Computed values

Crystal & System & Functional & Vacuum-referenced highest occupied level of the unreacted slab [eV] & Position of the initial slab's lowest empty electronic state relative to E_vac [eV] & E_HOMO (slab, vs. vacuum, after reaction, any gas product removed) [eV] & Slab ε_LUMO referenced to the vacuum level (after the step, any evolved gas removed) [eV] \\
\hline
SiO2(101) (α-cristobalite, 4.9 single silanols/nm²) & reaction O-H* + WCl6 → O-WCl5* + HCl (first ligand exchange), 1.63 nm² supercell & r2SCAN+rVV10 & -8.31 & -1.59 & -8.19 & -5.99 \\